Simulation summary

With MACE-MPA-0 (machine-learned potential), we obtain for Cr₂N₅Nb₃ (C2/m) a formation enthalpy of -0.7 eV per atom.